Simulation summary

V₄O₉N (P1, No. 1), middle one of the dopant pairs | HSEsol (remark: doubtful) | computed largest E_g near the Fermi energy: 1.518 eV